Computed values

According to r2SCAN, scandium on the boron site (Sc_B) in zinc-blende boron monoarsenide (net charge 0 e) (remark: such values missed their lab check; one k-point can split like atoms by about 0.3 eV) has an initial-state As 3d ΔBE referenced to the defect-free host (1 atom, distance to defect center 2.4 Å, algebraic minimum over 2 nonequivalent sites at that distance) of -0.84 eV, an initial-state As 3d core-level binding energy shift relative to the pristine crystal, averaged over 3 atoms at 2.4 Å from the defect center (higher value of 2 inequivalent site types at that distance) of -0.69 eV and an As 3d binding-energy shift from the defect-free crystal in the initial-state approximation (average of 3 atoms 3.5 Å from the defect center) of 0.34 eV. According to r2SCAN, a defect pair of carbon on the arsenic site and a missing arsenic atom (C_As–V_As) in zinc-blende aluminium arsenide (F-43m) (net charge 0 e) (remark: such values missed their lab check; one k-point can split like atoms by about 0.3 eV) has an As 3d binding-energy shift from the defect-free crystal in the initial-state approximation (average of 2 atoms 3.3 Å from the defect center) of 0.08 eV, an As 3d binding-energy shift from the defect-free crystal in the initial-state approximation (average of 2 atoms 3.4 Å from the defect center) of 0.17 eV, an arsenic 3d initial-state chemical shift in binding energy, referenced to the perfect lattice and averaged over the 4 atoms in the lower-valued of 2 distinct sets lying 5.2 Å from the centre of the defect of -0.10 eV, an As 3d BE shift vs. defect-free bulk in the initial-state approximation (single atom 5.2 Å from the defect centre, higher-valued of 2 environments at this distance) of 0.12 eV and an As 3d XPS binding energy shift from the pristine host (initial-state approximation, one atom 5.9 Å away from the defect center) of -0.10 eV. According to r2SCAN, O on As's site next to Zn on Ga's site in zinc-blende GaAs (F-43m) (charge 0) (remark: such values missed their lab check; one k-point can split like atoms by about 0.3 eV) has an As 3d binding-energy shift from the defect-free crystal in the initial-state approximation (average of 3 atoms 3.2 Å from the defect center) of -0.25 eV, an As 3d binding-energy shift from the defect-free crystal in the initial-state approximation (average of 2 atoms 4.0 Å from the defect center) of 0.06 eV and an As 3d binding-energy shift from the defect-free crystal in the initial-state approximation (average of 3 atoms 5.0 Å from the defect center) of 0.02 eV.